DFT results

DFT (r2SCAN) run on PbCuRh2 (Fm-3m, No. 225) finished: occupied Cu d-band center = -2.31 eV